Simulation summary

Within PBEsol, Ca2InN [Cmcm] is found to have a coherence length without defects of 199 nm, a product of λ and the phonons' mean square energy of 125 meV², a spread of the superconducting gap over the Fermi surface of 112 %, a London penetration depth without defects of 89 nm and a logarithmic mean energy of the phonons that couple of 6.8 meV.

Within PBEsol, LaRuBN [P4/nmm] is found to have a coherence length without defects of 97 nm, a product of λ and the phonons' mean square energy of 578 meV², a spread of the superconducting gap over the Fermi surface of 161 %, a London penetration depth without defects of 51 nm and a logarithmic mean energy of the phonons that couple of 19.1 meV.

CoTe2 [P-3m1] was studied in PBEsol, where its coherence length without defects equals 874 nm, its product of λ and the phonons' mean square energy equals 122 meV², its London penetration depth without defects equals 50 nm and its logarithmic mean energy of the phonons that couple equals 11.7 meV.

Within PBEsol, tetragonal GeAs is found to have a coherence length without defects of 1603 nm, a product of λ and the phonons' mean square energy of 142 meV², a London penetration depth without defects of 30 nm and a logarithmic mean energy of the phonons that couple of 15.1 meV.

Within PBEsol, CuAl2-type Ta2Ni [I4/mcm] is found to have a coherence length without defects of 108 nm, a product of λ and the phonons' mean square energy of 178 meV², a spread of the superconducting gap over the Fermi surface of 47 %, a London penetration depth without defects of 63 nm and a logarithmic mean energy of the phonons that couple of 14.2 meV.

Within PBEsol, SrAsH [Cmcm] is found to have a coherence length without defects of 105 nm, a product of λ and the phonons' mean square energy of 700 meV², a spread of the superconducting gap over the Fermi surface of 99 %, a London penetration depth without defects of 82 nm and a logarithmic mean energy of the phonons that couple of 12.4 meV.

Within PBEsol, Sn4P3 [R-3m] is found to have a coherence length without defects of 4184 nm, a product of λ and the phonons' mean square energy of 169 meV², a London penetration depth without defects of 46 nm and a logarithmic mean energy of the phonons that couple of 16.6 meV.

Th2Cu [I4/mcm] was studied in PBEsol, where its coherence length without defects equals 96 nm, its product of λ and the phonons' mean square energy equals 69 meV², its spread of the superconducting gap over the Fermi surface equals 23 %, its London penetration depth without defects equals 60 nm and its logarithmic mean energy of the phonons that couple equals 8.4 meV.

Within PBEsol, Hf2SnN MAX phase [P63/mmc] is found to have a coherence length without defects of 1235 nm, a product of λ and the phonons' mean square energy of 410 meV², a London penetration depth without defects of 42 nm and a logarithmic mean energy of the phonons that couple of 19.7 meV.

Within PBEsol, RhBe [Pm-3m] is found to have a coherence length without defects of 3753 nm, a product of λ and the phonons' mean square energy of 314 meV², a London penetration depth without defects of 26 nm and a logarithmic mean energy of the phonons that couple of 22.7 meV.

A15 Nb3Bi was studied in PBEsol, where its coherence length without defects equals 937 nm, its product of λ and the phonons' mean square energy equals 170 meV², its London penetration depth without defects equals 101 nm and its logarithmic mean energy of the phonons that couple equals 18.2 meV.

In2Te [P-3m1] was studied in PBEsol, where its coherence length without defects equals 761 nm, its product of λ and the phonons' mean square energy equals 43 meV², its spread of the superconducting gap over the Fermi surface equals 27 %, its London penetration depth without defects equals 49 nm and its logarithmic mean energy of the phonons that couple equals 6.6 meV.